Calculated properties

## wurtzite-derived zinc silicon nitride
r2SCAN+rVV10 results
calculated widest DOS gap near the Fermi level E_F: 3.823 eV
calculated E_gap (HOMO-LUMO): 3.823 eV

## Ti2AgCu3 (P3m1)
vdW-DF2 results
remark: doubtful: it includes the strain energy of another functional's geometry
formation energy: 0.15 eV per atom

## (010) Al4CuNi2 surface (Amm2), d_slab = 4.1 Å
r2SCAN results
average nearest-neighbor distance ⟨d_NN⟩: 2.476 angstrom
film thickness (nucleus to nucleus): 2.870 angstrom
smallest interatomic separation: 2.390 angstrom

## Ge3Hf3Ta2 (P63/mcm), neutral point defect V_Ta, relative to the pure elements, supercell of 32 atoms
r2SCAN results
E_f: 1.54 eV

## Cd2Se3TeZn2 (R3m)
LDA results
calculated widest DOS gap near the Fermi level E_F: 0.249 eV
calculated E_gap (HOMO-LUMO): 0.249 eV

## (110) Ge2Pt5 surface (C2/c), d_slab = 9.9 Å
r2SCAN results
workfunction: 5.29 eV

## (11-20) Bi2Hg surface (P-3m1), d_slab = 9.0 Å
LDA results
CBM depth below vacuum: 3.96 eV

## A15 InNb3, point defect Sc_Nb, 1 out of 24
r2SCAN+rVV10 results
substitutional energy: -0.34 eV

## HfMoO4 (I41/amd), point defect Sb_Mo, 1 out of 4
r2SCAN+rVV10 results
substitutional energy: 2.62 eV

## TaV2Ge6 (C222)
optB86b-vdW results
average DOS within approximately ±0.4 eV of the Fermi level: 0.461 states/eV per atom

## Hf2TaS4Se2 (P3m1), neutral S vacancy (site 2 of 4), 36-atom cell, from the pure elements
r2SCAN+rVV10 results
E_f: 2.98 eV

## BrTeY (Pmmn)
LDA results
remark: doubtful: it includes the strain energy of another functional's geometry
formation energy: -1.74 eV per atom

## Hg5Mn2 (P4/mbm)
HSE06 results
calculated VBM–CBM gap: 0.00 eV

## ordered Mg0.5Zn0.5Ag (Fm-3m), point defect Li_Mg, 1 out of 8
r2SCAN+SOC results
average DOS within approximately ±0.4 eV of the Fermi level: 0.267 states/eV per atom

## (110) Co4RhTi5 surface (P4/mmm), d_slab = 8.3 Å
BEEF-vdW results
remark: doubtful
workfunction: 4.27 eV

## (11-20) CuSe2Y surface (P3m1), d_slab = 4.0 Å
N12-SX results
calculated smallest valence-to-conduction band gap at the same k-point: 2.941 eV